Calculated properties

[r2SCAN+rVV10] Pca2₁ Hf0.5Zr0.5O2 with 6.25% Mg on cation sites, compensated by vacancies on 3.12% of O sites, stress-free, one Hf15Zr15Mg2O62 SQS, most favourable unconstrained ferroelectric reversal path identified in a cell of 32 f.u.: volume per cation site (at the transition state) = 33.42 Å³, computed band gap (at the transition state) = 4.44 eV
[DFT-LDA] wurtzite-structure Al0.75Sc0.25N with 6.25% cation-site occupancy by silicon and 2.08% charge-compensating metal-site vacancies, (0001) layer biaxially strained by +2%, one Al32Sc12Si3N48 quasirandom cell, no configurational averaging (remark: not checked against measurements): lattice constant a = 3.258 Å, lattice constant c = 4.816 Å
[PBE0-D3(BJ)//ωB97X-D3(BJ)] the gas-phase dissociative electron attachment e⁻ + GeCl(OMe) → GeCl + OCH3⁻ (remark: not checked against measurements): thermochemical threshold energy at 0 K = 2.37 eV
[ωB97M-V//ωB97X-D3(BJ)] gas-phase ion-pair formation e⁻ + ZnEt2 → ZnEt⁻ + C2H5⁺ + e⁻ (remark: not checked against measurements): thermochemical threshold energy at 0 K = 10.02 eV